Computed values

Within PBEsol+D3(BJ), C8H8N2O2 in C2/c is found to have a calculated minimum direct energy gap of 2.603 eV.

MnFe8Pt2Pd in Amm2 (+6.75% shear strain between [001] and [010]) was studied in r2SCAN+rVV10 (remark: not the ground state), where its spin polarization around the Fermi energy equals -60.82 % and its largest atomic spin magnetic moment equals 3.854 μB.

monoclinic Hg6PbSnSe6Te2 in Pm was studied in GGA-PBEsol, where its formation enthalpy equals -0.17 eV atom⁻¹.

A 2D sheet of TaZrHfS6 (strained +1.2% along both in-plane axes) was studied in HSE, where its density of states within about 0.2 eV of the Fermi energy equals 0.222 states/eV per atom.

Within AM05, hexagonal dihafnium sulfide in P6_3/mmc (remark: doubtful) is found to have a density of states within about 0.2 eV of the Fermi energy of 0.467 states/eV per atom.

Within r²SCAN, orthorhombic GaScRbF7 in Amm2 (+2.4% strain applied along the [001] axis) is found to have an E_strained − E_unstrained of 1.931 meV/atom and a uniaxial stress σ (positive in tension) of 2.247 GPa.

orthorhombic Ir4Nb3HfCa2 in C222 was studied in MACE-MPA-0 (machine-learned potential) (remark: without LO-TO splitting), where its maximum zone-center phonon frequency (no LO-TO splitting) equals 226 cm⁻¹.

tetragonal sodium hydrogen selenide in P4/nmm was studied in SevenNet-l3i5+D3(BJ) (machine-learned potential) (remark: without LO-TO splitting), where its maximum zone-center phonon frequency (no LO-TO splitting) equals 2275 cm⁻¹.

tetragonal Cu2IrCoHf2Sc2 in P-4m2 (+3% equibiaxial strain in (100)) was studied in GGA-PBEsol, where its calculated band gap equals 0.00 eV.

Within WC, cubic Cs3SF in Pm-3m is found to have a bulk modulus of 20 GPa.

Within r2SCAN+D3(BJ)+SOC, Sr3C in Cmme (at 1 GPa) is found to have a density of states within about 0.2 eV of the Fermi energy of 0.984 states/eV per atom.

Within GGA-PBEsol, cubic Ti2MgO4 (-2.4% equibiaxial strain in (111)) is found to have a density of states within about 0.4 eV of the Fermi energy of 0.567 states/eV per atom, an E_strained − E_unstrained of 10.95 meV/atom and an average in-plane stress (tensile positive) of -6.657 GPa.

cubic tungsten in Im-3m (-0.75% strain applied along the [111] axis) was studied in WC, where its density of states within about 0.2 eV of the Fermi energy equals 0.463 states/eV per atom, its average vF equals 8.052 10⁵ m/s, its E_strained − E_unstrained equals 1.236 meV/atom and its uniaxial stress σ (positive in tension) equals -3.179 GPa.

Mg2GeO4 in C2/m was studied in DFT-LDA, where its hole effective mass mh* harmonically averaged over directions equals 3.158 m₀.

Within GGA-PBEsol, rhombohedral V2Ti2C3 in R3m is found to have a volume of 10.4 Å³ per atom.

Within vdW-DF-cx, trigonal Pb3H4Br2 in P-3m1 is found to have an electron band mass of 0.85 m₀.